## C9H8BrNO (space group P-1)
r²SCAN+D3(BJ) results
longest distance from C to its first shell of neighbours: 1.503 Å

## C18H10Cl2O2S2 (space group P-1), at 1.5 GPa
r²SCAN+D3(BJ) results
longest distance from C to its first shell of neighbours: 1.487 Å
change in volume: -8.184 %

## dichromium carbide (Cr2C) (space group Fddd), -4.5% biaxial strain in the (001) plane
r2SCAN meta-GGA results
longest distance from C to its first shell of neighbours: 2.166 Å
strain normal to the (001) plane: 3.498 %

## dicobalt carbide (Co2C) (space group Pnnm), +1.6% uniaxial strain along [001]
r2SCAN meta-GGA results
longest distance from C to its first shell of neighbours: 1.899 Å
mean transverse strain: -0.510 %

## C6H4N2Se (space group P21/c), at 1.5 GPa
r²SCAN+D3(BJ) results
longest distance from C to its first shell of neighbours: 1.387 Å
change in volume: -8.519 %

## TbPtC2 (space group Amm2), -1% uniaxial strain along [100]
DFT (PBEsol) results
longest distance from C to its first shell of neighbours: 1.374 Å
mean transverse strain: 0.105 %

## C20H18 (space group C2), at 4.5 GPa
r²SCAN+D3(BJ) results
longest distance from C to its first shell of neighbours: 1.496 Å
change in volume: -18.22 %

## C2N2Te2 (space group P2_12_12_1), at 1 GPa
HSE06+D3 results
longest distance from C to its first shell of neighbours: 1.160 Å
change in volume: -8.682 %

## C4H5F2NO2 (space group P21/c), at 4.5 GPa
r²SCAN+D3(BJ) results
longest distance from C to its first shell of neighbours: 1.499 Å
change in volume: -14.88 %

## WMoC (space group Pca2_1), +1.6% uniaxial strain along [001]
r2SCAN meta-GGA results
longest distance from C to its first shell of neighbours: 2.135 Å
mean transverse strain: -0.451 %

## C34H20F4O2 (space group P-1), at 1.5 GPa
r²SCAN+D3(BJ) results
longest distance from C to its first shell of neighbours: 1.452 Å
change in volume: -8.078 %